amorphous HfO₂ with 6.7 OH/nm², reaction Hf(NO3)4 → Hf(NO3)3* + NO3* at a full inhibitor layer of aniline (bound by aniline + OH* → C6H6N* + H2O; 4.2 per nm²), supercell area of 1.19 nm²; optB88-vdW//r2SCAN+rVV10 (remark: not checked against measurements; a higher saddle may lie on the way; from a constrained structure, not a true saddle; one patch of a glass that a learned potential made); transition-state energy (relative to the separated reactants) 1.85 eV; shift of the transition-state energy by the inhibitor (inhibited less uninhibited surface, each at its best site) 3.96 eV
bare tungsten(110), reaction [C2H6N]* + AlMe3 → Me* + [C2H6N]AlMe2 (AlMe3 = trimethylaluminium) at a full inhibitor layer of bis(dimethylamino)dimethylsilane (bound by SiMe2(NMe2)2 → SiC4H12N* + C2H6N*; 1.3 per nm²), supercell area of 1.48 nm²; rev-vdW-DF2//r2SCAN+rVV10 (remark: not checked against measurements; from a constrained structure, not a true saddle; the top may be a constrained point on the way into the layer); transition-state energy (relative to the separated reactants) 0.01 eV
bare copper(111), reaction HfCl4 → HfCl3* + Cl* at a full inhibitor layer of 1,2-ethanedithiol (bound by ethanedithiol → C2H5S2* + ½ H2; 6.1 per nm²), less one molecule per cell,, supercell area of 1.48 nm²; rev-vdW-DF2//r2SCAN+rVV10 (remark: not checked against measurements; a surface atom is drawn up, over an unknown barrier; an unconfirmed saddle; the reference layer relaxed to a lower form); transition-state energy (relative to the separated reactants) 0.78 eV; activation barrier (from the adsorbed state) 1.89 eV; shift of the transition-state energy by the inhibitor (inhibited less uninhibited surface, each at its best site) 1.42 eV
TiN (100), bare, reaction [C2H3O2]* + Mo(CO)6 → [C2H3O2]Mo(CO)5* + CO at a full inhibitor layer of acetic acid (bound by AcOH → C2H3O2* + ½ H2; 5.6 per nm²), supercell area of 1.78 nm²; r2SCAN+rVV10 (remark: not checked against measurements; other bonds change too); transition-state energy (relative to the separated reactants) 1.82 eV; activation barrier (from the adsorbed state) 2.32 eV; reaction energy (from the separated reactants to the adsorbed products) 1.11 eV; reaction energy (from the separated reactants to the separated products) 1.13 eV
bare Ru(0001), reaction Ru(EtCp)2 → C14H17Ru* + H* (by C-H scission; Ru(EtCp)2 = bis(ethylcyclopentadienyl)ruthenium) at a full inhibitor layer of phenol (bound by phenol → C6H5O* + ½ H2; 2.5 per nm²), 1.57 nm² cell; rev-vdW-DF2//r2SCAN+rVV10 (remark: not checked against measurements; the inhibitors move aside, over an unknown barrier); transition-state energy (relative to the separated reactants) 1.80 eV; activation barrier (from the adsorbed state) 2.63 eV; shift of the transition-state energy by the inhibitor (inhibited less uninhibited surface, each at its best site) 3.64 eV; reaction energy (from the separated reactants to the adsorbed products) 1.05 eV
amorphous SiO₂ with 4.1 OH/nm², reaction O-H* + Ru(EtCp)2 → O-Ru(EtCp)* + EtCpH (Ru(EtCp)2 = bis(ethylcyclopentadienyl)ruthenium) at a full inhibitor layer of octylphosphonic acid (bound by OctPO3H2 + OH* → PC8H18O3* + H2O; 4.1 per nm²), less one molecule per cell,, supercell area of 1.45 nm²; rev-vdW-DF2//r2SCAN+rVV10 (remark: not checked against measurements; from a constrained structure, not a true saddle; one patch of a glass that a learned potential made; the reference layer relaxed to a lower form; the slab has a lower form); transition-state energy (relative to the separated reactants) 2.84 eV; activation barrier (from the adsorbed state) 3.53 eV
bare molybdenum(110), reaction MoCl5 → MoCl4* + Cl* at a full inhibitor layer of 1,3-diisopropylimidazol-2-ylidene (bound by IiPr → C9H15N2* + ½ H2; 2.0 per nm²), supercell area of 1.54 nm²; r2SCAN+rVV10 (remark: not checked against measurements; from a constrained structure, not a true saddle; the reference layer relaxed to a lower form); transition-state energy (relative to the separated reactants) -2.71 eV